Calculated properties

WNbS4 (space group Cm) was studied in r2SCAN+rVV10, where its density of states within about 0.2 eV of the Fermi energy equals 0.411 states/eV per atom. Within PBE, AlNiSm2O6 (space group P4/mmm) (under an applied pressure of 4.5 GPa) is found to have a density of states within about 0.2 eV of the Fermi energy of 1.326 states/eV per atom, a spin polarisation of the electronic states near the Fermi level of 93.23 % and a maximum local spin moment of 5.096 μB. Within vdW-DF-C09, CuCoOSe (space group R3m) is found to have a mean atomic volume of 13.9 Å³ per atom. Within PBE, YBe2N2Cl (space group P-6m2) ((0001) biaxial strain, ε = -0.8%) (remark: doubtful) is found to have a conduction-band effective mass of 1.06 m_e.